With r2SCAN-D4//ωB97X-D3(BJ), we obtain for the appearance of O⁺ from gaseous BOI under electron impact (co-products: BI + 2 e⁻) (remark: not checked against measurements) a thermochemical onset at 0 K of 22.32 eV. With r2SCAN+rVV10//rev-vdW-DF2, we obtain for the dissociation of adsorbed SiF3N(CH3)2 into adsorbed N(CH3)2 and SiF3 on Si-terminated C49 TiSi2(021) (lattice parameters a < c < b) (remark: the same calculation in rev-vdW-DF2 missed its lab check; DFT didn't follow the whole path) a barrier height from the adsorbed reactant to the transition state of 0.62 eV and a transition-state energy relative to the gas-phase reactant of 0.06 eV. With ωB97M-V/C-PCM//B3LYP-D4, we obtain for the SiF3-GeH3 + H2O2 reaction in water (Si–Ge bond oxidation, cluster model of SiGe) (reactants plus 3 explicit H2O, etchant conc. 1 M, multistep oxidative route) (remark: this method missed its lab check; ωB97M-V's barriers for Ge and SiGe are far above those from measured etch rates) an overall free-energy barrier ΔG‡ (25 °C, largest climb from the reactants or any earlier minimum) of 68.3 kJ mol⁻¹ and a common logarithm of the transition-state theory (TST) rate per bond per second in 1 molar etchant at 25 °C of 0.8. Calculations on the 6 Zn atoms in amorphous In-Ga-Zn oxide (In:Ga:Zn = 10:1:1) (defect-free, quenched sample 1) with r²SCAN (remark: not checked against measurements; a learned potential made the glass) yield an rms deviation of per-atom initial-state Zn 1s shifts from their mean of 0.18 eV, a most negative deviation of the initial-state zinc 1s binding energy from its mean of -0.25 eV and a highest Zn 1s binding energy shift from the atoms' average in the initial-state approximation of 0.26 eV.